Relaxed structures from a DFT study of H at the Σ13 (510)[001] symmetric tilt grain boundary in bcc W

They can include metastable forms and reference structures, such as a clean host or a free molecule. Learned potentials proposed many of the starting structures, and made any amorphous part.

A bicrystal and its third vector (HW126), relaxed in r2SCAN:
127
Lattice="4.7535 8.0794 0.0005 -4.7535 8.0794 0.0001 0.0013 0.001 26.6603" pbc="T T T"
W -0.792 2.783 -0.001
W -0.792 6 0
W 2.377 6 0
W -2.377 10.863 0
W 0.792 10.865 0
W 0.792 14.08 0
W -2.377 7.828 1.286
W 0.792 7.827 1.287
W 3.961 7.828 1.287
W -2.377 4.607 1.627
W 0.792 4.607 1.629
W -0.792 12.686 1.628
W 0.792 1.619 2.253
W -0.792 9.699 2.254
W 2.376 9.699 2.254
W -0.792 6.506 3.002
W 2.377 6.506 3.002
W 0.792 14.586 3.002
W -0.792 3.419 3.509
W -2.377 11.498 3.51
W 0.792 11.498 3.51
W -2.377 8.414 4.218
W 0.792 8.414 4.217
W 3.961 8.414 4.218
W -2.377 5.274 4.795
W 0.792 5.274 4.795
W -0.792 13.354 4.796
W 0.792 2.186 5.399
W -0.792 10.265 5.4
W 2.377 10.265 5.4
W -3.961 7.146 6.045
W -0.793 7.146 6.045
W 2.377 7.146 6.045
W -0.793 4.041 6.662
W 2.377 4.041 6.662
W 0.792 12.12 6.661
W -2.377 9.015 7.278
W 0.792 9.014 7.276
W 3.962 9.015 7.278
W -2.377 5.895 7.922
W 0.792 5.896 7.92
W -0.792 13.974 7.923
W 0.792 2.806 8.524
W -0.792 10.886 8.528
W 2.377 10.886 8.528
W -3.961 7.746 9.106
W -0.794 7.748 9.103
W 2.378 7.748 9.103
W -0.795 4.661 9.814
W 2.379 4.661 9.814
W 0.792 12.741 9.817
W -0.794 1.574 10.323
W -2.376 9.653 10.324
W 0.792 9.654 10.323
W 0.792 6.468 11.044
W -2.379 6.465 11.069
W -0.791 14.544 11.069
W 0.793 3.463 11.68
W -0.789 11.551 11.698
W 2.375 11.551 11.698
W -3.962 8.343 12.043
W -0.803 8.344 12.038
W 2.386 8.344 12.038
H 0.794 6.389 13.051
W -0.791 2.096 13.332
W -0.809 5.323 13.333
W 2.397 5.322 13.333
W -2.376 10.175 13.333
W 0.793 10.153 13.332
W 0.794 13.375 13.332
W -3.958 8.341 14.618
W -0.793 8.337 14.626
W 2.383 8.337 14.626
W 0.794 3.483 14.967
W -0.787 11.547 14.968
W 2.376 11.547 14.968
W -2.375 6.462 15.585
W 0.795 6.478 15.623
W -0.789 14.542 15.586
W -0.79 1.576 16.336
W -2.374 9.656 16.337
W 0.795 9.656 16.341
W -0.792 4.663 16.848
W 2.382 4.663 16.848
W 0.795 12.743 16.845
W -3.959 7.748 17.553
W -0.792 7.75 17.558
W 2.382 7.75 17.557
W 0.795 2.808 18.133
W -0.79 10.888 18.134
W 2.38 10.888 18.134
W -2.375 5.898 18.736
W 0.795 5.897 18.742
W -0.789 13.977 18.737
W -2.375 9.017 19.383
W 0.795 9.017 19.384
W 3.965 9.017 19.383
W -0.789 4.043 19.998
W 2.379 4.043 19.998
W 0.795 12.121 19.999
W -3.958 7.148 20.614
W -0.79 7.148 20.616
W 2.38 7.148 20.615
W 0.795 2.188 21.26
W -0.79 10.267 21.261
W 2.38 10.267 21.261
W -2.374 5.277 21.864
W 0.795 5.276 21.866
W -0.79 13.356 21.864
W -2.374 8.417 22.443
W 0.795 8.417 22.443
W 3.964 8.417 22.443
W -0.79 3.421 23.15
W -2.374 11.5 23.151
W 0.795 11.5 23.15
W -0.79 6.509 23.658
W 2.38 6.509 23.658
W 0.795 14.588 23.658
W 0.795 1.621 24.406
W -0.789 9.701 24.407
W 2.379 9.701 24.407
W -2.374 4.609 25.031
W 0.795 4.609 25.032
W -0.789 12.688 25.032
W -2.374 7.83 25.373
W 0.795 7.83 25.373
W 3.964 7.83 25.373

A bicrystal and its third vector (HW42), relaxed in r2SCAN:
43
Lattice="3.169 0 -0.0002 -1.5845 8.0794 0.0009 -0.0013 0.0027 26.6971" pbc="T T T"
W 2.377 2.786 0
W -0.792 6.001 0
W 0.791 7.829 1.287
W 0.792 4.608 1.628
W 0.791 1.62 2.254
W -0.793 6.506 3.002
W 2.376 3.418 3.51
W 2.376 0.334 4.218
W 0.791 5.274 4.797
W 0.791 2.186 5.4
W -0.793 7.146 6.045
W 2.376 4.04 6.663
W 2.376 0.935 7.279
W 0.791 5.896 7.921
W 0.791 2.807 8.527
W -0.793 7.749 9.104
W -0.793 4.657 9.82
W 2.376 1.573 10.333
W 0.791 6.474 11.039
W 0.791 3.461 11.694
W 0.791 0.282 12.053
H 0.791 6.423 13.026
W 2.375 2.097 13.357
W -0.794 5.351 13.365
W 0.79 0.261 14.654
W 0.79 3.471 15.004
W 0.79 6.477 15.655
W 2.375 1.577 16.369
W -0.794 4.662 16.883
W -0.794 7.754 17.595
W 0.79 2.81 18.171
W 0.79 5.9 18.778
W 2.375 0.94 19.42
W -0.794 4.045 20.035
W -0.794 7.151 20.653
W 0.79 2.191 21.299
W 0.79 5.279 21.902
W 2.375 0.34 22.48
W 2.375 3.424 23.188
W -0.794 6.512 23.695
W 0.79 1.626 24.444
W 0.79 4.613 25.07
W 0.79 7.833 25.41
